{"compound": "InGa3As4", "space_group": "Pmm2", "method": "SevenNet-0 (machine-learned potential)", "average volume per atom [Å³ per atom]": 25.2}
{"compound": "calcite-type gallium borate", "space_group": "R-3c", "system": "+1.6% uniaxial strain along [0001]", "method": "HSE06@PBE", "calculated smallest direct gap [eV]": 5.914}
{"compound": "W2Co3Al", "space_group": "Cmmm", "system": "-1.2% biaxial strain in the (001) plane", "method": "hybrid DFT (HSE06)", "average volume per atom [Å³ per atom]": 12.0}
{"compound": "barium hafnium oxide (Ba6HfO8)", "space_group": "Fm-3m", "method": "DFT (PBEsol)", "E_f [eV/atom]": -2.89}
{"compound": "intermetallic Cd2PtAg", "space_group": "P4/mmm", "method": "PET-MAD-S 1.6 (machine-learned potential)", "remark": "without LO-TO splitting", "highest-frequency Γ mode without LO–TO splitting [cm^-1]": 156}
{"compound": "zinc silicon nitride (ZnSiN2)", "space_group": "R3m", "system": "at 10 GPa", "method": "DFT (r2SCAN)", "average volume per atom [Å³ per atom]": 10.0}
{"compound": "intermetallic Ta2Mo3", "space_group": "Fmmm", "method": "DFT (PBEsol)", "density of states within about 0.2 eV of the Fermi energy [states/eV per atom]": 0.557, "GH [GPa]": 98.00, "Young's modulus (Voigt–Reuss–Hill average) [GPa]": 260.0, "isotropic Poisson ratio (VRH)": 0.326, "polycrystalline longitudinal elastic wave velocity vl [km/s]": 5.338, "transverse wave speed cT in a polycrystalline solid [km/s]": 2.710}
{"compound": "Ga2In2P2SbAs", "space_group": "P2", "method": "DFT (PBEsol)", "E_f [eV/atom]": -0.18}
{"compound": "Be2SeTe", "space_group": "I-42d", "method": "PET-OMAD-S (machine-learned potential)", "GH [GPa]": 43.33, "Young's modulus (Voigt–Reuss–Hill average) [GPa]": 107.1, "elastic modulus C11 [GPa]": 108.9, "elastic modulus C12 [GPa]": 46.42, "elastic modulus C13 [GPa]": 47.52, "elastic modulus C33 [GPa]": 108.1}
{"compound": "ZnYNS", "space_group": "R-3m", "method": "HSE06+D3(BJ)", "calculated smallest direct gap [eV]": 1.941, "directional harmonic mean hole mass ⟨1/mh*⟩⁻¹ [mₑ]": 0.466, "GH [GPa]": 19.78, "Young's modulus (Voigt–Reuss–Hill average) [GPa]": 53.57, "elastic modulus C11 [GPa]": 130.1, "elastic modulus C12 [GPa]": 64.37}
{"compound": "Ba2LaNbO6", "space_group": "C2/m", "system": "+2% uniaxial strain along [100]", "method": "LC-ωPBE", "calculated E_gap [eV]": 10.09}
{"compound": "Bi2CdCaS4Br2", "space_group": "C2/m", "method": "DFT (r2SCAN)", "mean nearest-neighbour (NN) distance of calcium for a coordination number of 6 [Å]": 2.856, "mean nearest-neighbour (NN) distance of cadmium for a coordination number of 6 [Å]": 2.743}
{"compound": "Hg2AgBSe4", "space_group": "I-4", "method": "DFT (PBEsol)", "calculated E_gap [eV]": 0.00}
{"compound": "NaAs3", "space_group": "R-3m", "method": "DFT (PBEsol)", "remark": "doubtful: the cell is unstable against strain in DFT", "elastic modulus C11 [GPa]": 2.98, "elastic modulus C12 [GPa]": 29.75, "elastic modulus C13 [GPa]": 10.81, "elastic modulus C33 [GPa]": 22.08, "elastic modulus C44 [GPa]": 1.33}
{"compound": "La2GeMoO8", "space_group": "I-4", "system": "+1.6% biaxial strain in the (001) plane", "method": "SevenNet-0 (machine-learned potential)", "strain energy per atom [meV atom⁻¹]": 3.986, "average of the two in-plane principal stresses (tension taken as positive) [GPa]": 2.818}
{"compound": "Hf2H4Se3S", "space_group": "Cm", "method": "r²SCAN+D3(BJ)", "remark": "doubtful: the differences between the cells may be largely numerical noise or rounding", "Γ-point frequency of the computational cell's topmost phonon branch [cm^-1]": 4357}